Simulation summary

[HSE06+D3(BJ)] C30H36Br2N2O4 (P-1), at 1 GPa: theoretical E_gap = 2.26 eV
[HSE] Mo2Ti5 (I4/mmm): theoretical E_gap = 0.00 eV